Within r2SCAN molecular dynamics, one impact of a neutral 25 eV He atom on rearranged amorphous Si₃N₄ with NH₂ and NH groups (incident at 90° to the surface plane, undeflected path 1.12 Å from N and 0.41 Å from Si, respectively 4.2 and 5.2 Å beneath the highest host atom, depth positive below that atom, target temperature 0 K) (remark: the pseudopotentials make the closest collision's repulsion too low; one trajectory, not a mean; a learned potential made the glass) is found to have a kinetic energy of the substrate at t = 54.3 fs of 4.63 eV and a kinetic energy of the substrate at t = 95 fs of 4.86 eV. One impact of a neutral 50 eV Ar atom on clean Cu(111) surface (polar angle of incidence 75°, impact parameters of 1.68 Å and 0.98 Å with respect to two first-layer Cu atoms, surface temperature 0 K, depth counted downward from the top host atom) was studied in r2SCAN molecular dynamics (remark: one trajectory, not a mean), where its kinetic energy of the substrate at t = 25.9 fs equals 0.00 eV, its kinetic energy of the substrate at t = 30.1 fs equals 0.00 eV, its kinetic energy of the substrate at t = 59.7 fs equals 0.14 eV, its kinetic energy of the substrate at t = 74.4 fs equals 0.82 eV, its kinetic energy of the substrate at t = 85.8 fs equals 1.46 eV and its kinetic energy of the substrate at t = 115.9 fs equals 0.62 eV. One impact of a neutral 4 eV Xe atom on clean Pt(111) surface (polar angle of incidence 45°, impact parameters of 0.89 Å and 1.11 Å with respect to two first-layer Pt atoms, surface temperature 0 K, depth counted downward from the top host atom) was studied in r2SCAN molecular dynamics (remark: one trajectory, not a mean), where its kinetic energy of the substrate at t = 148.4 fs equals 0.43 eV, its kinetic energy of the substrate at t = 178.4 fs equals 1.08 eV, its kinetic energy of the substrate at t = 214.4 fs equals 0.62 eV, its kinetic energy of the substrate at t = 250.4 fs equals 0.61 eV, its kinetic energy of the substrate at t = 322.4 fs equals 0.88 eV and its kinetic energy of the substrate at t = 358.4 fs equals 0.94 eV.